Relaxed structures from a DFT study of interstitial Ga in GaAs (F-43m)

They can include metastable forms and reference structures, such as a clean host or a free molecule. Learned potentials proposed many of the starting structures, and made any amorphous part.

A periodic cell (As128Ga129, charge +1), relaxed in r2SCAN:
257
Lattice="-11.3357 11.3357 11.3357 11.3357 -11.3357 11.3357 11.3357 11.3357 -11.3357" pbc="T T T"
Ga 11.33 8.51 -8.509
As 12.74 7.1 -7.083
As 9.918 9.922 -7.089
As 7.089 12.751 -7.09
Ga 8.507 8.495 -5.68
As 9.92 7.083 -4.256
As 7.086 9.911 -4.266
As 12.74 4.255 -4.238
Ga 5.68 8.468 -2.871
Ga 8.524 11.316 -2.867
Ga 5.652 14.187 -2.866
Ga 11.33 2.83 -2.829
Ga 17.006 2.834 -2.83
Ga 2.838 5.661 -2.838
Ga 8.508 5.659 -2.844
Ga 14.174 5.666 -2.832
Ga 11.346 8.494 -2.845
As 4.178 9.842 -1.497
As 7.088 12.751 -1.472
As 1.424 1.415 -1.417
As 12.754 1.416 -1.418
As 4.254 4.247 -1.422
As 9.918 4.249 -1.417
As 15.59 4.25 -1.418
As 7.086 7.073 -1.428
As 12.757 7.083 -1.419
As 9.928 9.912 -1.427
As 4.249 15.591 -1.426
As 1.42 18.42 -1.419
Ga 5.569 11.233 -0.106
Ga 0.003 0.001 -0.003
Ga 5.673 0.001 -0.003
Ga 11.339 0 -0.002
Ga 17.009 0 -0.002
Ga 2.839 2.832 -0.002
Ga 8.504 2.831 -0.003
Ga 14.174 2.83 -0.003
Ga 5.671 5.659 -0.005
Ga 11.346 5.659 -0.006
Ga 2.804 8.468 0.004
Ga 8.525 8.472 -0.023
Ga 2.808 14.188 -0.023
As 1.418 -1.415 1.413
As 12.759 -1.414 1.413
As -1.414 1.415 1.413
As 4.256 1.416 1.413
As 9.921 1.416 1.413
As 15.592 1.416 1.413
As 1.418 4.246 1.412
As 7.089 4.248 1.413
As 12.759 4.246 1.413
As 4.248 7.073 1.41
As 9.93 7.073 1.415
As 1.41 9.911 1.41
As 7.088 9.867 1.413
Ga 7.088 12.75 1.413
As -1.415 12.751 1.413
As 4.203 12.752 1.412
As 1.41 15.593 1.416
Ga 5.671 -2.827 2.831
Ga 11.346 -2.827 2.832
Ga 2.839 0 2.827
Ga 8.504 0.001 2.828
Ga 14.174 0.002 2.829
Ga 19.839 0 2.828
Ga 0.003 2.83 2.829
Ga 5.673 2.831 2.828
Ga 11.339 2.832 2.827
Ga 17.009 2.831 2.828
Ga 2.832 5.659 2.832
Ga 8.506 5.659 2.83
Ga 14.183 5.657 2.827
Ga -0.004 8.495 2.832
Ga 5.652 8.472 2.849
Ga 11.373 8.468 2.822
Ga 2.81 11.316 2.848
Ga -0.004 14.169 2.831
Ga 2.805 17.035 2.822
Ga 8.608 11.234 2.932
Ga 5.572 14.269 2.93
As 4.254 -1.415 4.247
As 9.918 -1.417 4.242
As 15.59 -1.418 4.244
As 1.424 1.416 4.243
As 7.089 1.416 4.245
As 12.754 1.416 4.243
As 4.259 4.249 4.242
As 9.923 4.247 4.247
As 15.595 4.245 4.246
As -1.413 4.25 4.244
As 1.42 7.083 4.245
As -1.414 9.922 4.242
As -4.247 12.752 4.245
As -1.417 15.586 4.247
As 7.086 -4.242 4.253
As 7.091 7.073 4.254
As 12.773 7.067 4.252
As 9.999 9.842 4.323
As 4.25 9.913 4.252
As 1.41 12.754 4.253
As 7.089 12.753 4.298
As 4.18 15.66 4.322
Ga 11.346 -5.662 5.67
Ga 5.679 -5.636 5.696
Ga 2.838 -2.83 5.663
Ga 8.507 -2.828 5.669
Ga 14.174 -2.835 5.658
Ga 0.01 -0.003 5.656
Ga 5.674 0 5.663
Ga 11.329 0.002 5.654
Ga 17.006 -0.002 5.656
Ga -2.829 2.834 5.656
Ga 2.847 2.83 5.654
Ga 8.503 2.832 5.663
Ga 14.167 2.835 5.656
Ga 0.004 5.667 5.658
Ga 5.67 5.659 5.67
Ga 11.339 5.661 5.663
Ga -2.833 8.511 5.654
Ga 2.832 8.495 5.67
Ga 8.498 8.468 5.697
Ga -5.663 11.337 5.663
Ga -0.004 11.333 5.669
Ga 5.653 11.316 5.692
Ga -2.831 14.166 5.663
Ga 2.805 14.16 5.696
Ga -0.002 17.002 5.663
As 7.086 -7.079 7.092
As 9.92 -4.252 7.081
As 15.585 -4.269 7.064
As 4.249 -4.235 7.097
As 1.421 -1.416 7.08
As 7.088 -1.415 7.083
As 12.739 -1.424 7.063
As -1.406 1.418 7.07
As 4.258 1.416 7.078
As 9.919 1.415 7.078
As 15.583 1.413 7.07
As 7.089 4.246 7.083
As 12.756 4.248 7.08
As -4.245 4.256 7.07
As 1.437 4.255 7.064
As -7.079 7.084 7.08
As -1.408 7.101 7.063
As 4.257 7.083 7.081
As 9.928 7.067 7.098
As -4.247 9.921 7.078
As 1.42 9.92 7.081
As 7.091 9.911 7.091
As -7.078 12.751 7.083
As -1.417 12.752 7.083
As 4.248 12.754 7.091
As -4.248 15.582 7.078
Ga 11.345 -8.501 8.505
Ga 8.507 -5.663 8.505
Ga 5.674 -2.825 8.507
Ga 11.334 -2.835 8.498
Ga 2.845 -0.003 8.492
Ga 8.504 0.001 8.498
Ga 14.14 0.007 8.464
Ga 0.036 2.826 8.465
Ga 5.673 2.83 8.499
Ga 11.332 2.835 8.492
Ga -2.838 5.7 8.464
Ga 2.843 5.667 8.498
Ga 8.503 5.657 8.508
Ga 14.167 5.673 8.491
Ga -5.666 8.509 8.491
Ga 0.004 8.507 8.498
Ga 5.67 8.495 8.505
Ga 11.339 8.501 8.503
Ga -8.488 11.338 8.508
Ga -2.833 11.336 8.498
Ga 2.832 11.333 8.505
Ga 8.507 11.334 8.505
Ga -5.662 14.168 8.498
As -1.339 4.326 9.84
As 9.918 -7.091 9.915
As 12.739 -4.269 9.909
As 7.088 -4.249 9.918
As 4.255 -1.414 9.919
As 9.919 -1.419 9.914
As 1.431 1.419 9.907
As 7.088 1.415 9.916
As 12.746 1.413 9.908
As 9.922 4.245 9.919
As 4.258 4.25 9.914
As -4.245 7.095 9.907
As 1.438 7.101 9.909
As 7.089 7.081 9.918
As -7.076 9.918 9.919
As -1.413 9.921 9.914
As 4.259 9.922 9.915
As 9.923 9.917 9.918
As -4.247 12.752 9.916
As 7.089 12.751 9.916
Ga -2.731 2.936 11.232
Ga 8.504 -8.505 11.333
Ga 5.674 -5.67 11.333
Ga 11.329 -5.679 11.334
Ga 2.845 -2.841 11.33
Ga 8.505 -2.834 11.334
Ga 0.032 -0.02 11.312
Ga 5.673 0 11.333
Ga 11.332 -0.002 11.33
Ga 2.845 2.834 11.33
Ga 8.504 2.831 11.333
Ga -5.682 5.695 11.312
Ga 0.037 5.7 11.339
Ga 5.672 5.666 11.334
Ga 11.331 5.673 11.329
Ga -8.504 8.508 11.33
Ga -2.829 8.508 11.33
Ga 2.848 8.511 11.335
Ga 8.503 8.501 11.332
As 7.089 -7.087 12.749
As 4.258 -4.255 12.749
As 9.919 -4.255 12.748
As 7.088 -1.417 12.749
As -1.363 1.416 12.748
As 4.256 1.416 12.748
As 7.088 4.248 12.748
As -4.247 4.301 12.748
As 1.431 4.256 12.746
As -1.406 7.095 12.746
As 4.258 7.086 12.748
As 9.919 7.086 12.749
As -4.247 9.919 12.748
As 7.088 9.919 12.748
As 1.431 -1.425 12.751
As -7.087 7.094 12.751
Ga 8.503 -5.67 14.165
Ga 5.672 -2.834 14.163
Ga 2.845 -0.002 14.166
Ga 8.504 0 14.164
Ga 5.673 2.831 14.164
Ga 0.032 2.851 14.185
Ga -2.811 5.695 14.184
Ga 2.845 5.672 14.167
Ga 8.504 5.666 14.163
Ga 5.674 8.501 14.165
As 7.089 -4.249 15.579
As 4.258 -1.418 15.583
As 1.431 1.413 15.589
As 4.255 4.245 15.578
As -1.408 4.255 15.588
As 1.421 7.084 15.58
As 7.088 7.081 15.579
Ga 5.67 -5.663 16.992
Ga 2.843 -2.835 16.999
Ga 0.037 0.007 17.033
Ga 2.845 2.835 17.005
Ga -2.811 2.852 17.029
Ga 5.674 5.657 16.989
As 1.438 -1.424 18.433
As -1.406 1.413 18.427
As 1.421 4.248 18.417

A periodic cell (As128Ga129, charge +1), relaxed in HSE06:
257
Lattice="-11.3671 11.3671 11.3671 11.3671 -11.3671 11.3671 11.3671 11.3671 -11.3671" pbc="T T T"
Ga 11.366 8.533 -8.524
Ga 8.525 11.368 -8.527
As 12.785 7.114 -7.098
As 9.945 9.95 -7.103
As 7.106 12.789 -7.107
Ga 8.525 8.532 -5.683
Ga 5.688 11.366 -5.69
Ga 11.375 5.719 -5.647
As 12.785 4.269 -4.252
As 18.471 4.26 -4.262
As 15.627 7.105 -4.262
As 7.104 9.949 -4.262
As 7.086 4.269 -4.244
As 9.939 7.123 -4.244
Ga 5.719 14.2 -2.877
Ga 5.672 2.839 -2.831
Ga 11.366 2.843 -2.834
Ga 17.055 2.844 -2.834
Ga 8.525 5.684 -2.835
Ga 14.21 5.689 -2.834
Ga 5.689 8.52 -2.847
Ga 11.369 8.536 -2.831
Ga 8.532 11.366 -2.847
As 4.345 15.712 -1.503
As 1.42 1.421 -1.419
As 7.101 1.422 -1.417
As 12.787 1.421 -1.419
As 18.474 1.421 -1.417
As 4.257 4.263 -1.415
As 9.945 4.263 -1.417
As 15.624 4.258 -1.42
As 7.104 7.105 -1.418
As 12.787 7.107 -1.417
As 4.267 9.941 -1.425
As 9.946 9.952 -1.415
As 7.114 12.791 -1.426
Ga 2.952 14.319 -0.11
Ga 0.001 0.002 0.002
Ga 5.682 0.001 0.003
Ga 11.368 0.002 0.002
Ga 17.049 0.003 0.001
Ga 2.839 2.84 0.002
Ga 8.525 2.84 0.002
Ga 14.206 2.84 0.002
Ga -0.002 5.676 0
Ga 5.688 5.677 -0.001
Ga 11.369 5.683 0.001
Ga 17.039 5.673 0.003
Ga 2.858 8.5 -0.017
Ga 8.532 8.52 -0.001
Ga 5.709 11.35 -0.017
As 1.42 -1.419 1.421
As 7.106 -1.417 1.421
As 12.787 -1.419 1.421
As 18.468 -1.417 1.422
As -1.42 1.421 1.421
As 4.261 1.421 1.421
As 9.947 1.421 1.421
As 15.628 1.421 1.421
As 1.42 4.262 1.421
As 7.106 4.26 1.422
As 12.787 4.262 1.421
As 18.468 4.26 1.421
As 4.268 7.095 1.424
As 9.949 7.102 1.422
As 15.626 7.102 1.421
As 1.42 9.903 1.421
As 7.114 9.941 1.424
Ga 1.42 12.789 1.421
As 4.305 12.788 1.421
As 1.42 15.673 1.421
Ga 5.688 -2.834 2.844
Ga 11.369 -2.841 2.841
Ga 17.039 -2.831 2.839
Ga 2.839 0.002 2.84
Ga 8.526 0.003 2.841
Ga 14.206 0.002 2.84
Ga 0.001 2.84 2.84
Ga 5.682 2.841 2.84
Ga 11.368 2.84 2.84
Ga 17.049 2.839 2.841
Ga 2.842 5.676 2.843
Ga 8.535 5.673 2.839
Ga 14.206 5.683 2.841
Ga 5.718 8.49 2.834
Ga 11.367 8.526 2.84
Ga 8.532 11.366 2.843
Ga -0.018 8.5 2.86
Ga 5.709 14.227 2.86
Ga 2.859 17.077 2.86
Ga 2.951 11.257 2.952
Ga -0.111 14.319 2.953
As 7.104 -4.262 4.261
As 18.453 -4.244 4.269
As 4.257 -1.42 4.258
As 9.945 -1.421 4.26
As 15.624 -1.415 4.263
As 1.42 1.421 4.262
As 7.101 1.421 4.26
As 12.787 1.421 4.262
As -1.416 4.262 4.258
As 4.263 4.26 4.264
As 9.951 4.258 4.263
As 15.63 4.263 4.26
As 1.423 7.095 4.269
As 7.122 7.087 4.269
As 12.788 7.107 4.26
As -1.426 9.941 4.268
As 4.344 9.865 4.345
As 9.949 9.946 4.264
As 1.42 12.788 4.307
As 7.114 12.786 4.269
As 4.267 15.635 4.268
As -1.504 15.712 4.345
Ga 5.689 -5.677 5.69
Ga 17.044 -5.683 5.684
Ga 2.843 -2.834 5.69
Ga 8.525 -2.841 5.678
Ga 14.21 -2.847 5.677
Ga 0.002 0.001 5.683
Ga 5.672 0.003 5.673
Ga 11.366 -0.001 5.677
Ga -2.832 2.839 5.673
Ga 2.839 2.841 5.683
Ga 8.519 2.844 5.677
Ga 14.209 2.843 5.677
Ga -0.002 5.677 5.689
Ga 5.683 5.677 5.684
Ga 11.365 5.689 5.677
Ga -2.848 8.52 5.69
Ga 2.833 8.49 5.719
Ga 8.531 8.526 5.684
Ga -5.691 11.366 5.69
Ga -0.018 11.35 5.71
Ga 5.718 11.376 5.719
Ga -2.878 14.2 5.72
Ga 2.858 14.226 5.71
As 9.94 -4.281 7.087
As 15.627 -4.262 7.105
As 1.42 -1.417 7.107
As 7.086 -1.427 7.087
As 12.785 -1.426 7.095
As -1.418 1.421 7.102
As 4.259 1.421 7.102
As 9.94 1.419 7.095
As 15.635 1.424 7.095
As -4.245 4.269 7.087
As 1.421 4.26 7.107
As 7.104 4.26 7.105
As 12.79 4.269 7.095
As -1.419 7.105 7.105
As 4.268 7.086 7.123
As 9.948 7.105 7.105
As -4.263 9.949 7.105
As 1.423 9.94 7.115
As 7.122 9.94 7.123
As -7.108 12.789 7.108
As -1.428 12.791 7.115
As 4.268 12.786 7.115
Ga 11.369 -8.526 8.527
Ga 8.525 -5.69 8.526
Ga 14.21 -5.69 8.52
Ga 11.375 -2.877 8.49
Ga 5.677 -2.842 8.526
Ga 2.84 0.003 8.527
Ga 8.489 0.009 8.49
Ga 14.226 -0.017 8.5
Ga 0 2.84 8.527
Ga 5.676 2.844 8.52
Ga 11.349 2.86 8.5
Ga -2.836 5.684 8.526
Ga 2.838 5.673 8.536
Ga 8.519 5.69 8.52
Ga 14.2 5.719 8.49
Ga -5.684 8.532 8.526
Ga -0.002 8.52 8.533
Ga 5.683 8.526 8.532
Ga 11.365 8.533 8.52
Ga -8.528 11.368 8.527
Ga -2.848 11.366 8.533
Ga 2.842 11.366 8.533
Ga 8.535 11.37 8.536
As 9.945 -7.107 9.946
As 7.086 -4.281 9.941
As 12.785 -4.272 9.941
As 9.864 -1.503 9.865
As 4.259 -1.421 9.946
As 1.42 1.421 9.948
As 7.094 1.419 9.941
As 12.787 1.421 9.903
As -1.418 4.263 9.946
As 9.941 4.268 9.942
As -4.245 7.123 9.941
As 7.104 7.105 9.949
As 12.79 7.114 9.941
As -7.105 9.95 9.946
As 4.263 9.946 9.95
As -1.416 9.952 9.947
As 4.262 4.258 9.952
As 1.421 7.102 9.95
As 9.951 9.947 9.952
Ga 11.257 -0.11 11.258
Ga 8.525 -8.526 11.37
Ga 8.489 -2.877 11.376
Ga 2.84 -2.841 11.37
Ga 0.001 0.002 11.369
Ga 5.675 -0.001 11.367
Ga -2.835 2.843 11.367
Ga 2.839 2.84 11.369
Ga 8.499 2.859 11.35
Ga -5.648 5.719 11.376
Ga 0 5.683 11.37
Ga 5.676 5.689 11.366
Ga 11.349 5.709 11.35
Ga -8.525 8.533 11.367
Ga -2.832 8.536 11.371
Ga 2.839 8.526 11.369
Ga 8.519 8.533 11.366
As 9.94 -4.272 12.786
As 1.42 -1.419 12.788
As 7.094 -1.427 12.786
As -1.42 1.421 12.788
As 4.261 1.421 12.788
As 9.902 1.421 12.789
As -4.253 4.269 12.786
As 1.42 4.262 12.789
As 7.094 4.269 12.791
As -7.099 7.115 12.786
As -1.418 7.107 12.788
As 4.259 7.107 12.789
As 9.94 7.114 12.791
Ga 8.519 -5.691 14.211
Ga 5.676 -2.847 14.211
Ga 2.839 0.002 14.208
Ga 8.499 -0.017 14.227
Ga 0.001 2.84 14.208
Ga 5.675 2.843 14.21
Ga -2.835 5.689 14.211
Ga 2.84 5.683 14.207
Ga 8.489 5.719 14.201
As 7.104 -4.262 15.628
As 4.262 -1.415 15.625
As 1.42 1.421 15.629
As 7.094 1.424 15.636
As -1.421 4.258 15.625
As 4.259 4.263 15.631
As 1.42 7.102 15.627
Ga 5.683 -5.683 17.045
Ga 2.838 -2.831 17.04
Ga 0.002 5.673 17.041
Ga 0 0.003 17.05
Ga -2.835 2.844 17.057
Ga 2.84 2.84 17.05
As 4.268 -4.244 18.454
As 1.421 -1.417 18.469
As -1.418 1.421 18.475
As 1.42 4.26 18.47

A periodic cell (As128Ga129, charge +1), relaxed in DD-r2SCAN (8.6% exact exchange):
257
Lattice="-11.3151 11.3151 11.3151 11.3151 -11.3151 11.3151 11.3151 11.3151 -11.3151" pbc="T T T"
Ga 11.314 8.495 -8.485
Ga 8.487 11.317 -8.489
As 12.726 7.083 -7.065
As 9.9 9.905 -7.071
As 7.074 12.731 -7.075
Ga 8.486 8.493 -5.658
Ga 5.663 11.314 -5.665
Ga 11.322 5.691 -5.624
As 7.054 4.249 -4.226
As 12.726 4.251 -4.232
As 9.894 7.09 -4.226
As 7.072 9.904 -4.243
Ga 5.69 14.137 -2.862
Ga 5.647 2.827 -2.819
Ga 11.314 2.83 -2.821
Ga 16.978 2.831 -2.821
Ga 8.486 5.658 -2.823
Ga 14.145 5.664 -2.821
Ga 5.663 8.481 -2.835
Ga 11.317 8.497 -2.819
Ga 8.493 11.314 -2.834
As 4.318 15.635 -1.49
As 1.414 1.415 -1.413
As 7.069 1.415 -1.411
As 12.729 1.415 -1.413
As 18.389 1.415 -1.411
As 4.238 4.243 -1.41
As 9.9 4.244 -1.411
As 15.553 4.239 -1.414
As 7.072 7.072 -1.412
As 12.728 7.075 -1.411
As 4.248 9.896 -1.419
As 9.901 9.906 -1.409
As 7.082 12.733 -1.421
Ga 2.93 14.246 -0.102
Ga 0.001 0.002 0.002
Ga 5.656 0.002 0.003
Ga 11.316 0.002 0.002
Ga 16.971 0.003 0.001
Ga 2.827 2.828 0.002
Ga 8.487 2.827 0.001
Ga 14.142 2.828 0.002
Ga 16.962 5.648 0.003
Ga -0.001 5.651 -0.001
Ga 5.663 5.651 -0.002
Ga 11.317 5.657 0.001
Ga 2.847 8.459 -0.018
Ga 8.493 8.481 -0.002
Ga 5.685 11.297 -0.018
As 1.414 -1.412 1.415
As 7.074 -1.41 1.414
As 12.729 -1.412 1.415
As 18.384 -1.41 1.415
As -1.414 1.415 1.415
As 4.241 1.415 1.415
As 9.901 1.415 1.415
As 15.556 1.415 1.415
As 1.414 4.242 1.415
As 7.074 4.24 1.415
As 12.729 4.242 1.415
As 18.384 4.24 1.414
As 4.249 7.062 1.417
As 9.904 7.07 1.415
As 15.554 7.07 1.414
As 1.414 9.851 1.415
As 7.082 9.895 1.417
Ga 1.414 12.73 1.415
As 4.293 12.73 1.415
As 1.414 15.609 1.415
Ga 5.663 -2.82 2.831
Ga 11.317 -2.827 2.828
Ga 16.962 -2.818 2.826
Ga 2.827 0.002 2.827
Ga 8.487 0.003 2.828
Ga 14.142 0.002 2.827
Ga 0.001 2.828 2.827
Ga 5.656 2.828 2.826
Ga 11.316 2.828 2.827
Ga 16.971 2.827 2.828
Ga 8.496 5.648 2.826
Ga 2.829 5.651 2.83
Ga 14.141 5.657 2.828
Ga -0.019 8.459 2.848
Ga 5.69 8.454 2.821
Ga 11.315 8.488 2.826
Ga 8.493 11.315 2.83
Ga 5.685 14.163 2.848
Ga 2.847 17.002 2.848
Ga 2.93 11.213 2.931
Ga -0.103 14.247 2.931
As 7.072 -4.242 4.241
As 18.369 -4.226 4.249
As 4.238 -1.413 4.239
As 9.9 -1.414 4.24
As 15.553 -1.409 4.243
As 1.414 1.415 4.242
As 7.069 1.415 4.24
As 12.729 1.415 4.242
As -1.41 4.243 4.239
As 4.243 4.241 4.244
As 9.905 4.239 4.243
As 15.558 4.244 4.24
As 7.088 7.056 4.249
As 12.729 7.075 4.24
As -1.42 9.896 4.249
As 9.903 9.901 4.244
As 4.248 15.564 4.249
As 1.416 7.062 4.25
As 4.318 9.825 4.319
As 1.414 12.73 4.293
As 7.082 12.728 4.25
As -1.491 15.635 4.319
Ga 5.647 0.004 5.648
Ga -2.82 2.827 5.648
Ga 5.663 -5.651 5.664
Ga 16.966 -5.657 5.658
Ga 2.83 -2.82 5.664
Ga 8.486 -2.828 5.652
Ga 14.145 -2.834 5.65
Ga 0.002 0.002 5.657
Ga 11.314 0 5.65
Ga 2.826 2.828 5.657
Ga 8.48 2.831 5.65
Ga 14.144 2.83 5.65
Ga -0.003 5.651 5.664
Ga 5.657 5.652 5.658
Ga 11.313 5.664 5.65
Ga -2.836 8.481 5.664
Ga 2.82 8.454 5.691
Ga 8.491 8.487 5.658
Ga -5.666 11.314 5.664
Ga -0.019 11.297 5.686
Ga 5.69 11.324 5.691
Ga -2.863 14.137 5.691
Ga 2.847 14.163 5.686
As 7.072 -7.073 7.073
As 9.894 -4.259 7.055
As 4.24 -4.242 7.073
As 15.555 -4.243 7.072
As 1.413 -1.41 7.075
As 7.054 -1.419 7.055
As 12.726 -1.42 7.062
As -1.411 1.415 7.069
As 4.239 1.415 7.069
As 9.893 1.413 7.062
As 15.564 1.418 7.062
As -4.227 4.249 7.055
As 1.414 4.24 7.075
As 7.071 4.242 7.072
As 12.731 4.251 7.062
As -1.413 7.072 7.073
As 4.248 7.056 7.089
As 9.902 7.073 7.072
As -4.244 9.903 7.073
As 1.416 9.895 7.083
As 7.088 9.896 7.089
As -7.076 12.731 7.075
As -1.422 12.733 7.083
As 4.249 12.728 7.083
Ga 11.317 -8.487 8.487
Ga 8.486 -5.663 8.487
Ga 14.145 -5.664 8.481
Ga 11.322 -2.861 8.453
Ga 5.651 -2.828 8.487
Ga 2.827 0.003 8.487
Ga 8.453 0.009 8.453
Ga 14.162 -0.018 8.458
Ga 0 2.827 8.487
Ga 5.649 2.831 8.481
Ga 11.296 2.848 8.458
Ga 2.825 5.648 8.496
Ga -2.824 5.658 8.487
Ga 8.479 5.665 8.48
Ga 14.135 5.691 8.453
Ga -5.658 8.493 8.487
Ga -0.003 8.481 8.494
Ga 5.657 8.487 8.492
Ga 11.313 8.495 8.481
Ga -8.489 11.317 8.487
Ga -2.835 11.314 8.494
Ga 2.829 11.315 8.494
Ga 8.496 11.319 8.496
As 9.824 -1.489 9.825
As 9.9 -7.074 9.901
As 7.054 -4.259 9.895
As 12.726 -4.253 9.894
As 4.239 -1.414 9.9
As 1.414 1.415 9.902
As 7.061 1.413 9.894
As 12.729 1.415 9.851
As -1.412 4.244 9.901
As 4.242 4.239 9.906
As 9.895 4.249 9.896
As -4.227 7.089 9.895
As 1.414 7.07 9.904
As 7.071 7.073 9.903
As 12.731 7.083 9.894
As -7.072 9.905 9.9
As -1.41 9.906 9.902
As 4.243 9.901 9.904
As 9.905 9.902 9.905
Ga 11.212 -0.102 11.213
Ga 8.487 -8.487 11.318
Ga 8.453 -2.861 11.323
Ga 2.827 -2.827 11.318
Ga 0.001 0.002 11.317
Ga 5.649 0 11.314
Ga -2.822 2.83 11.314
Ga 2.826 2.828 11.317
Ga 8.457 2.848 11.297
Ga -5.625 5.691 11.323
Ga 0 5.657 11.318
Ga 5.649 5.664 11.313
Ga 11.296 5.687 11.297
Ga -8.486 8.495 11.314
Ga -2.82 8.497 11.318
Ga 2.826 8.488 11.316
Ga 8.48 8.495 11.313
As 9.893 -4.253 12.727
As 1.414 -1.412 12.73
As 7.061 -1.42 12.727
As -1.414 1.415 12.73
As 4.241 1.415 12.73
As 9.85 1.415 12.73
As 1.414 4.243 12.73
As -4.233 4.251 12.727
As 7.061 4.251 12.732
As -7.066 7.083 12.727
As -1.411 7.075 12.729
As 4.239 7.075 12.73
As 9.893 7.083 12.732
Ga 8.48 -5.665 14.146
Ga 5.649 -2.834 14.146
Ga 2.826 0.002 14.142
Ga 0.001 2.828 14.142
Ga 5.649 2.83 14.145
Ga -2.822 5.664 14.146
Ga 2.827 5.657 14.142
Ga 8.453 5.691 14.136
Ga 8.457 -0.018 14.163
As 7.071 -4.243 15.556
As 4.242 -1.409 15.554
As 1.414 1.415 15.557
As 7.061 1.418 15.565
As -1.414 4.239 15.554
As 4.239 4.244 15.559
As 1.413 7.07 15.555
Ga 5.657 -5.657 16.967
Ga 2.825 -2.818 16.963
Ga 0 0.003 16.972
Ga -2.822 2.831 16.979
Ga 2.827 2.827 16.972
Ga 0.002 5.648 16.963
As 4.248 -4.226 18.37
As 1.414 -1.41 18.384
As -1.411 1.415 18.39
As 1.413 4.24 18.385
